Relaxed structures from a DFT study of Si2H6 adsorbed on Mo(321) precovered with 6.3 Br per nm²

They can include metastable forms and reference structures, such as a clean host or a free molecule. Learned potentials proposed many of the starting structures, and made any amorphous part.

A slab (Br7H6Mo66Si2), relaxed in rev-vdW-DF2 with the first 30 atoms held:
81
Lattice="9.9571 0 0 -1.9914 11.1768 0 0 0 27.5" pbc="T T F"
Mo 0 0 6
Mo 7.966 1.863 6
Mo 5.974 3.726 6
Mo 3.983 5.588 6
Mo 1.991 7.451 6
Mo 0 9.314 6
Mo 2.987 0.532 6.841
Mo 0.996 2.395 6.841
Mo 8.961 4.258 6.841
Mo 6.97 6.121 6.841
Mo 4.978 7.983 6.841
Mo 2.987 9.846 6.841
Mo 5.974 1.065 7.683
Mo 3.983 2.927 7.683
Mo 1.991 4.79 7.683
Mo 0 6.653 7.683
Mo 7.966 8.516 7.683
Mo 5.974 10.379 7.683
Mo 8.961 1.597 8.525
Mo 6.97 3.46 8.525
Mo 4.978 5.322 8.525
Mo 2.987 7.185 8.525
Mo 0.996 9.048 8.525
Mo -0.996 10.911 8.525
Mo 3.983 0.266 9.366
Mo 1.991 2.129 9.366
Mo 0 3.992 9.366
Mo 7.966 5.854 9.366
Mo 5.974 7.717 9.366
Mo 3.983 9.58 9.366
Mo 6.99 0.807 10.204
Mo 4.993 2.68 10.215
Mo 3.003 4.532 10.198
Mo 1.005 6.392 10.231
Mo -0.976 8.251 10.21
Mo 6.984 10.116 10.229
Mo 0.033 1.317 11.061
Mo 8.004 3.167 11.095
Mo 5.998 5.053 11.059
Mo 4.022 6.898 11.056
Mo 2.03 8.764 11.074
Mo 0.042 10.624 11.052
Mo 3.01 1.885 11.8
Mo -0.981 5.574 11.848
Mo 1.005 3.708 11.893
Mo 6.99 7.44 11.9
Mo 4.995 9.341 11.869
Mo 3.008 11.171 11.898
Mo 5.961 2.321 12.706
Mo 2.014 6.068 12.733
Mo 7.989 9.762 12.716
Mo 7.949 0.45 12.802
Mo 3.987 4.204 12.786
Mo 0.013 7.914 12.793
Mo 1.046 1.057 13.48
Mo 4.99 6.833 13.487
Mo 2.994 8.501 13.478
Mo 1.008 10.538 13.478
Mo 8.954 2.922 13.553
Mo 6.974 4.784 13.571
Mo 3.974 1.589 14.318
Mo 2.058 3.341 14.282
Mo -0.056 5.259 14.287
Mo 7.989 7.175 14.315
Mo 3.957 10.919 14.348
Mo 5.94 8.999 14.41
Br 9.17 0.83 15.321
Br 4.929 5.016 15.267
Br 1.032 8.741 15.293
H -0.603 6.503 15.488
Br 8.104 3.952 15.863
H 2.418 3.717 16.142
Si 1.514 5.066 16.282
Br 5.278 1.42 16.451
Br 7.54 8.421 16.472
Br 4.34 9.374 16.455
H 2.595 6.07 16.571
H 0.023 3.141 18.368
Si 0.586 4.525 18.382
H -0.509 5.484 18.723
H 1.636 4.601 19.444

A slab (Br7H6Mo66Si2), relaxed in rev-vdW-DF2 with the first 30 atoms held:
81
Lattice="9.9571 0 0 -1.9914 11.1768 0 0 0 27.5" pbc="T T F"
Mo 0 0 6
Mo 7.966 1.863 6
Mo 5.974 3.726 6
Mo 3.983 5.588 6
Mo 1.991 7.451 6
Mo 0 9.314 6
Mo 2.987 0.532 6.841
Mo 0.996 2.395 6.841
Mo 8.961 4.258 6.841
Mo 6.97 6.121 6.841
Mo 4.978 7.983 6.841
Mo 2.987 9.846 6.841
Mo 5.974 1.065 7.683
Mo 3.983 2.927 7.683
Mo 1.991 4.79 7.683
Mo 0 6.653 7.683
Mo 7.966 8.516 7.683
Mo 5.974 10.379 7.683
Mo 8.961 1.597 8.525
Mo 6.97 3.46 8.525
Mo 4.978 5.322 8.525
Mo 2.987 7.185 8.525
Mo 0.996 9.048 8.525
Mo -0.996 10.911 8.525
Mo 3.983 0.266 9.366
Mo 1.991 2.129 9.366
Mo 0 3.992 9.366
Mo 7.966 5.854 9.366
Mo 5.974 7.717 9.366
Mo 3.983 9.58 9.366
Mo 6.994 0.803 10.231
Mo 5.004 2.657 10.213
Mo 3.009 4.518 10.227
Mo 1.015 6.392 10.201
Mo -0.983 8.261 10.224
Mo 6.986 10.113 10.21
Mo 4.007 6.899 11.03
Mo 0.052 1.308 11.064
Mo 8.01 3.185 11.069
Mo 6.018 5.037 11.062
Mo 2.024 8.765 11.065
Mo 0.029 10.636 11.078
Mo 1.026 3.737 11.847
Mo 3.021 1.843 11.923
Mo -0.974 5.582 11.899
Mo 6.968 7.463 11.852
Mo 4.994 9.301 11.916
Mo 3.01 11.166 11.853
Mo 7.985 0.485 12.727
Mo 3.997 4.234 12.732
Mo 0.013 7.918 12.7
Mo 5.997 2.331 12.784
Mo 1.995 6.07 12.777
Mo 7.96 9.785 12.799
Mo 0.996 1.23 13.513
Mo 8.995 2.916 13.467
Mo 6.996 4.911 13.489
Mo 4.986 6.647 13.49
Mo 2.991 8.497 13.461
Mo 0.995 10.348 13.58
Mo 4.036 1.518 14.281
Mo 0.072 5.321 14.288
Mo 7.889 7.149 14.332
Mo 5.972 9.009 14.308
Mo 3.873 10.893 14.307
Mo 1.973 3.479 14.377
Br 7.074 3.063 15.308
Br -1.056 10.55 15.294
Br 2.231 9.312 15.848
H 0.736 3.987 15.894
Br 5.726 6.981 16.08
Br 5.554 10.687 16.316
Br 3.621 2.882 16.417
Br -0.476 6.775 16.391
H 0.739 2.004 17.418
Si 0.459 3.466 17.368
H 8.95 3.693 17.519
H 2.56 5.782 17.92
Si 1.758 4.85 18.763
H 2.667 4.017 19.603
H 0.847 5.631 19.651

A slab (Br7H6Mo66Si2), relaxed in rev-vdW-DF2 with the first 30 atoms held:
81
Lattice="9.9571 0 0 -1.9914 11.1768 0 0 0 27.5" pbc="T T F"
Mo 0 0 6
Mo 7.966 1.863 6
Mo 5.974 3.726 6
Mo 3.983 5.588 6
Mo 1.991 7.451 6
Mo 0 9.314 6
Mo 2.987 0.532 6.841
Mo 0.996 2.395 6.841
Mo 8.961 4.258 6.841
Mo 6.97 6.121 6.841
Mo 4.978 7.983 6.841
Mo 2.987 9.846 6.841
Mo 5.974 1.065 7.683
Mo 3.983 2.927 7.683
Mo 1.991 4.79 7.683
Mo 0 6.653 7.683
Mo 7.966 8.516 7.683
Mo 5.974 10.379 7.683
Mo 8.961 1.597 8.525
Mo 6.97 3.46 8.525
Mo 4.978 5.322 8.525
Mo 2.987 7.185 8.525
Mo 0.996 9.048 8.525
Mo -0.996 10.911 8.525
Mo 3.983 0.266 9.366
Mo 1.991 2.129 9.366
Mo 0 3.992 9.366
Mo 7.966 5.854 9.366
Mo 5.974 7.717 9.366
Mo 3.983 9.58 9.366
Mo 6.986 0.808 10.202
Mo 4.99 2.673 10.225
Mo 2.998 4.532 10.217
Mo 1.012 6.396 10.219
Mo -0.975 8.25 10.22
Mo 6.998 10.113 10.206
Mo 2.026 8.775 11.048
Mo 0.028 1.336 11.06
Mo 8.005 3.169 11.069
Mo 6.016 5.04 11.081
Mo 4.025 6.873 11.094
Mo 0.05 10.635 11.05
Mo 4.998 9.296 11.824
Mo 5 0.022 11.875
Mo 3.015 1.858 11.858
Mo 1.007 3.728 11.886
Mo -0.959 5.591 11.877
Mo 6.989 7.432 11.92
Mo 7.981 0.466 12.738
Mo 5.976 2.309 12.732
Mo 7.945 9.774 12.701
Mo 3.975 4.125 12.799
Mo 2.02 6.075 12.773
Mo 0.027 7.943 12.753
Mo 1.008 1.085 13.433
Mo 3.032 8.662 13.418
Mo 6.971 4.773 13.498
Mo 0.961 10.466 13.518
Mo 8.913 3.011 13.643
Mo 4.989 6.711 13.559
Mo 1.961 3.393 14.303
Mo -0.07 5.277 14.334
Mo 7.985 7.209 14.332
Mo 5.953 9.038 14.312
Mo 4.054 10.808 14.252
Mo 3.923 1.487 14.425
Br 5.061 4.632 15.245
Br 9.1 0.874 15.289
Br 2.803 6.981 15.316
Br -0.051 8.908 15.399
H 1.19 4.586 15.501
H -0.943 5.596 15.996
Si 8.526 3.988 16.119
Br 5.488 0.649 16.48
Br 2.55 2.303 16.553
Br 6.723 8.114 16.569
H -0.417 3.3 17.013
H 5.972 5.329 17.88
Si 7.091 4.349 17.967
H 6.545 3.015 18.362
H 8.039 4.808 19.03

A slab (Br7H6Mo66Si2), relaxed in rev-vdW-DF2 with the first 30 atoms held:
81
Lattice="9.9571 0 0 -1.9914 11.1768 0 0 0 27.5" pbc="T T F"
Mo 0 0 6
Mo 7.966 1.863 6
Mo 5.974 3.726 6
Mo 3.983 5.588 6
Mo 1.991 7.451 6
Mo 0 9.314 6
Mo 2.987 0.532 6.841
Mo 0.996 2.395 6.841
Mo 8.961 4.258 6.841
Mo 6.97 6.121 6.841
Mo 4.978 7.983 6.841
Mo 2.987 9.846 6.841
Mo 5.974 1.065 7.683
Mo 3.983 2.927 7.683
Mo 1.991 4.79 7.683
Mo 0 6.653 7.683
Mo 7.966 8.516 7.683
Mo 5.974 10.379 7.683
Mo 8.961 1.597 8.525
Mo 6.97 3.46 8.525
Mo 4.978 5.322 8.525
Mo 2.987 7.185 8.525
Mo 0.996 9.048 8.525
Mo -0.996 10.911 8.525
Mo 3.983 0.266 9.366
Mo 1.991 2.129 9.366
Mo 0 3.992 9.366
Mo 7.966 5.854 9.366
Mo 5.974 7.717 9.366
Mo 3.983 9.58 9.366
Mo 6.993 0.803 10.234
Mo 5.004 2.658 10.215
Mo 3.009 4.52 10.216
Mo 1.015 6.399 10.2
Mo -0.985 8.259 10.226
Mo 6.986 10.113 10.212
Mo 4.011 6.903 11.029
Mo 0.047 1.31 11.068
Mo 8.009 3.183 11.074
Mo 6.018 5.04 11.061
Mo 2.024 8.771 11.066
Mo 0.029 10.632 11.078
Mo 1.024 3.738 11.821
Mo 3.023 1.84 11.924
Mo -0.967 5.578 11.905
Mo 6.967 7.464 11.855
Mo 4.995 9.305 11.919
Mo 3.008 11.172 11.862
Mo 7.983 0.484 12.734
Mo 3.989 4.237 12.728
Mo 0.009 7.914 12.713
Mo 5.995 2.333 12.788
Mo 2.01 6.08 12.755
Mo 7.96 9.779 12.801
Mo 0.993 1.231 13.495
Mo 8.995 2.915 13.494
Mo 6.993 4.912 13.484
Mo 4.991 6.654 13.494
Mo 2.991 8.5 13.462
Mo 0.998 10.353 13.579
Mo 4.03 1.531 14.298
Mo 2.008 3.519 14.329
Mo 0.106 5.251 14.273
Mo 7.908 7.135 14.343
Mo 5.981 9.007 14.31
Mo 3.857 10.904 14.315
Br 7.053 3.088 15.333
Br -1.061 10.545 15.277
Br 2.213 9.296 15.846
Br 5.731 6.995 16.08
Br 5.542 10.684 16.31
Br -0.526 6.498 16.418
Br 3.302 2.814 16.463
H -0.079 2.253 16.751
Si -0.117 2.137 18.243
H 2.31 0.057 18.417
H 8.117 10.134 18.512
H 8.411 2.159 18.685
H 0.58 3.325 18.823
Si 0.922 0.157 18.962
H 0.994 0.139 20.454

A slab (Br7H6Mo66Si2), relaxed in rev-vdW-DF2 with the first 30 atoms held:
81
Lattice="9.9571 0 0 -1.9914 11.1768 0 0 0 27.5" pbc="T T F"
Mo 0 0 6
Mo 7.966 1.863 6
Mo 5.974 3.726 6
Mo 3.983 5.588 6
Mo 1.991 7.451 6
Mo 0 9.314 6
Mo 2.987 0.532 6.841
Mo 0.996 2.395 6.841
Mo 8.961 4.258 6.841
Mo 6.97 6.121 6.841
Mo 4.978 7.983 6.841
Mo 2.987 9.846 6.841
Mo 5.974 1.065 7.683
Mo 3.983 2.927 7.683
Mo 1.991 4.79 7.683
Mo 0 6.653 7.683
Mo 7.966 8.516 7.683
Mo 5.974 10.379 7.683
Mo 8.961 1.597 8.525
Mo 6.97 3.46 8.525
Mo 4.978 5.322 8.525
Mo 2.987 7.185 8.525
Mo 0.996 9.048 8.525
Mo -0.996 10.911 8.525
Mo 3.983 0.266 9.366
Mo 1.991 2.129 9.366
Mo 0 3.992 9.366
Mo 7.966 5.854 9.366
Mo 5.974 7.717 9.366
Mo 3.983 9.58 9.366
Mo 6.992 0.802 10.224
Mo 4.999 2.655 10.193
Mo 3.002 4.518 10.225
Mo 1.011 6.392 10.195
Mo -0.979 8.262 10.228
Mo 6.989 10.111 10.206
Mo 4.004 6.899 11.025
Mo 0.052 1.313 11.064
Mo 8.008 3.184 11.066
Mo 6.016 5.03 11.06
Mo 2.021 8.761 11.069
Mo 0.028 10.641 11.079
Mo 3.01 11.164 11.845
Mo 3.021 1.843 11.916
Mo 1.014 3.757 11.868
Mo -0.97 5.587 11.92
Mo 6.965 7.456 11.851
Mo 4.996 9.297 11.903
Mo 7.99 0.489 12.712
Mo 4.047 4.227 12.703
Mo 0.012 7.904 12.709
Mo 5.998 2.324 12.766
Mo 2.023 6.071 12.794
Mo 7.954 9.799 12.8
Mo 1.012 1.228 13.522
Mo 8.97 2.91 13.465
Mo 6.989 4.897 13.497
Mo 5.008 6.655 13.483
Mo 2.994 8.49 13.457
Mo 0.988 10.371 13.577
Mo 4.021 1.542 14.285
Mo 7.897 7.142 14.333
Mo 5.964 9.028 14.306
Mo 3.904 10.868 14.273
Mo 2.024 3.447 14.375
Mo -0.029 5.33 14.387
H 1.877 5.482 14.651
Br 6.921 2.993 15.246
Br -1.058 10.561 15.289
Br 2.243 9.376 15.825
H 9.154 4.485 15.928
Br 5.731 6.998 16.065
Si 0.382 3.507 16.341
Br 5.558 10.689 16.314
Br -0.441 7.113 16.35
Br 3.56 2.757 16.468
H 9.515 2.287 16.65
H 2.027 5.509 18.228
Si 1.036 4.408 18.425
H -0.147 4.941 19.168
H 1.667 3.336 19.256

A slab (Br7H6Mo66Si2), relaxed in rev-vdW-DF2 with the first 30 atoms held:
81
Lattice="9.9571 0 0 -1.9914 11.1768 0 0 0 27.5" pbc="T T F"
Mo 0 0 6
Mo 7.966 1.863 6
Mo 5.974 3.726 6
Mo 3.983 5.588 6
Mo 1.991 7.451 6
Mo 0 9.314 6
Mo 2.987 0.532 6.841
Mo 0.996 2.395 6.841
Mo 8.961 4.258 6.841
Mo 6.97 6.121 6.841
Mo 4.978 7.983 6.841
Mo 2.987 9.846 6.841
Mo 5.974 1.065 7.683
Mo 3.983 2.927 7.683
Mo 1.991 4.79 7.683
Mo 0 6.653 7.683
Mo 7.966 8.516 7.683
Mo 5.974 10.379 7.683
Mo 8.961 1.597 8.525
Mo 6.97 3.46 8.525
Mo 4.978 5.322 8.525
Mo 2.987 7.185 8.525
Mo 0.996 9.048 8.525
Mo -0.996 10.911 8.525
Mo 3.983 0.266 9.366
Mo 1.991 2.129 9.366
Mo 0 3.992 9.366
Mo 7.966 5.854 9.366
Mo 5.974 7.717 9.366
Mo 3.983 9.58 9.366
Mo 6.993 0.803 10.233
Mo 5.004 2.659 10.217
Mo 3.009 4.52 10.216
Mo 1.016 6.398 10.201
Mo -0.985 8.259 10.226
Mo 6.986 10.113 10.212
Mo 4.01 6.902 11.03
Mo 0.047 1.312 11.067
Mo 8.009 3.184 11.073
Mo 6.018 5.04 11.062
Mo 2.024 8.772 11.066
Mo 0.029 10.633 11.077
Mo 1.026 3.739 11.824
Mo 3.023 1.841 11.921
Mo -0.966 5.577 11.906
Mo 6.967 7.464 11.854
Mo 4.996 9.305 11.919
Mo 3.009 11.172 11.861
Mo 7.982 0.487 12.733
Mo 3.99 4.235 12.733
Mo 0.01 7.917 12.711
Mo 5.999 2.335 12.788
Mo 2.01 6.078 12.757
Mo 7.961 9.782 12.803
Mo 0.989 1.231 13.492
Mo 8.992 2.915 13.495
Mo 6.994 4.91 13.486
Mo 4.992 6.654 13.494
Mo 2.991 8.502 13.462
Mo 0.995 10.356 13.581
Mo 4.028 1.526 14.292
Mo 2.008 3.513 14.33
Mo 0.105 5.252 14.271
Mo 7.907 7.138 14.334
Mo 5.98 9.013 14.307
Mo 3.86 10.906 14.315
Br -1.06 10.562 15.29
Br 7.069 3.095 15.351
Br 2.211 9.299 15.842
Br 5.755 7.006 16.075
Br 5.543 10.683 16.309
Br -0.532 6.524 16.405
Br 3.192 2.671 16.485
H 2.705 6.073 16.924
Si 2.919 5.959 18.399
H 0.696 3.661 18.581
H 4.202 5.23 18.637
H 3.044 7.335 18.97
Si 1.139 4.814 19.422
H -0.026 5.724 19.63
H 1.573 4.292 20.753

A slab (Br7H6Mo66Si2), relaxed in rev-vdW-DF2 with the first 30 atoms held:
81
Lattice="9.9571 0 0 -1.9914 11.1768 0 0 0 27.5" pbc="T T F"
Mo 0 0 6
Mo 7.966 1.863 6
Mo 5.974 3.726 6
Mo 3.983 5.588 6
Mo 1.991 7.451 6
Mo 0 9.314 6
Mo 2.987 0.532 6.841
Mo 0.996 2.395 6.841
Mo 8.961 4.258 6.841
Mo 6.97 6.121 6.841
Mo 4.978 7.983 6.841
Mo 2.987 9.846 6.841
Mo 5.974 1.065 7.683
Mo 3.983 2.927 7.683
Mo 1.991 4.79 7.683
Mo 0 6.653 7.683
Mo 7.966 8.516 7.683
Mo 5.974 10.379 7.683
Mo 8.961 1.597 8.525
Mo 6.97 3.46 8.525
Mo 4.978 5.322 8.525
Mo 2.987 7.185 8.525
Mo 0.996 9.048 8.525
Mo -0.996 10.911 8.525
Mo 3.983 0.266 9.366
Mo 1.991 2.129 9.366
Mo 0 3.992 9.366
Mo 7.966 5.854 9.366
Mo 5.974 7.717 9.366
Mo 3.983 9.58 9.366
Mo 6.987 0.789 10.207
Mo 4.992 2.665 10.219
Mo 3.001 4.538 10.21
Mo 1.006 6.396 10.221
Mo -0.97 8.258 10.207
Mo 6.991 10.125 10.234
Mo 6.007 5.045 11.005
Mo 0.024 1.315 11.068
Mo 7.999 3.167 11.064
Mo 4.027 6.904 11.051
Mo 2.03 8.764 11.071
Mo 0.03 10.629 11.079
Mo 4.994 0.021 11.889
Mo 2.975 1.866 11.857
Mo 1.011 3.701 11.878
Mo -0.95 5.618 11.874
Mo 7.025 7.422 11.868
Mo 4.989 9.32 11.898
Mo 5.967 2.359 12.723
Mo 3.998 4.175 12.737
Mo 7.972 9.755 12.734
Mo 7.938 0.501 12.816
Mo 2.09 6.052 12.757
Mo 0.046 7.94 12.828
Mo 5.003 6.66 13.441
Mo 8.989 3.013 13.482
Mo 6.931 4.788 13.469
Mo 3.026 8.646 13.482
Mo 1.044 10.37 13.479
Mo 1.002 1.075 13.576
Mo 3.898 1.597 14.276
Mo 0.018 5.284 14.288
Mo 5.972 9 14.287
Mo 2.015 3.468 14.376
Mo 7.806 7.172 14.41
Mo 3.996 10.929 14.404
H 6.314 4.349 15.118
Br 8.913 1.199 15.295
Br 3.183 6.733 15.279
Br 0.099 7.708 15.552
Br 2.215 0.017 15.826
Si 7.92 4.651 15.756
H 7.053 8.051 15.901
H -0.387 4.83 16.043
Br 5.494 1.567 16.301
Br 4.946 9.683 16.564
Br 2.274 3.58 16.82
H 7.71 3.733 16.924
Si 7.108 6.677 16.856
H 5.695 6.462 17.28
H 7.922 7.168 18.011

A slab (Br7H6Mo66Si2), relaxed in rev-vdW-DF2 with the first 30 atoms held:
81
Lattice="9.9571 0 0 -1.9914 11.1768 0 0 0 30" pbc="T T F"
Mo 0 0 6
Mo 7.966 1.863 6
Mo 5.974 3.726 6
Mo 3.983 5.588 6
Mo 1.991 7.451 6
Mo 0 9.314 6
Mo 2.987 0.532 6.841
Mo 0.996 2.395 6.841
Mo 8.961 4.258 6.841
Mo 6.97 6.121 6.841
Mo 4.978 7.983 6.841
Mo 2.987 9.846 6.841
Mo 5.974 1.065 7.683
Mo 3.983 2.927 7.683
Mo 1.991 4.79 7.683
Mo 0 6.653 7.683
Mo 7.966 8.516 7.683
Mo 5.974 10.379 7.683
Mo 8.961 1.597 8.525
Mo 6.97 3.46 8.525
Mo 4.978 5.322 8.525
Mo 2.987 7.185 8.525
Mo 0.996 9.048 8.525
Mo -0.996 10.911 8.525
Mo 3.983 0.266 9.366
Mo 1.991 2.129 9.366
Mo 0 3.992 9.366
Mo 7.966 5.854 9.366
Mo 5.974 7.717 9.366
Mo 3.983 9.58 9.366
Mo 6.994 0.804 10.235
Mo 5.005 2.658 10.217
Mo 3.01 4.52 10.217
Mo 1.017 6.399 10.202
Mo -0.984 8.259 10.228
Mo 6.987 10.112 10.214
Mo 4.011 6.903 11.03
Mo 0.047 1.309 11.069
Mo 8.011 3.183 11.075
Mo 6.019 5.039 11.064
Mo 2.025 8.773 11.067
Mo 0.031 10.633 11.08
Mo 1.026 3.738 11.821
Mo 3.025 1.841 11.925
Mo -0.967 5.577 11.906
Mo 6.969 7.464 11.857
Mo 4.997 9.304 11.921
Mo 3.01 11.173 11.864
Mo 7.983 0.486 12.736
Mo 3.993 4.237 12.732
Mo 0.01 7.916 12.716
Mo 5.997 2.335 12.787
Mo 2.011 6.078 12.755
Mo 7.963 9.781 12.809
Mo 0.992 1.233 13.497
Mo 8.993 2.915 13.497
Mo 6.994 4.91 13.489
Mo 4.991 6.655 13.495
Mo 2.992 8.499 13.462
Mo 0.996 10.355 13.584
Mo 4.029 1.532 14.298
Mo 2.01 3.516 14.329
Mo 0.105 5.247 14.271
Mo 7.913 7.134 14.343
Mo 5.983 9.007 14.311
Mo 3.859 10.905 14.316
Br -1.053 10.566 15.295
Br 7.073 3.092 15.351
Br 2.219 9.29 15.844
Br 5.733 6.989 16.076
Br 5.552 10.684 16.309
Br -0.521 6.501 16.419
Br 3.225 2.746 16.483
H 8.806 2.178 18.132
H 0.977 2.7 19.165
Si 9.469 2.55 19.42
H 8.928 3.867 19.87
H 7.633 10.766 20.579
Si 9.086 0.902 21.044
H 7.623 0.753 21.3
H -0.196 1.267 22.325
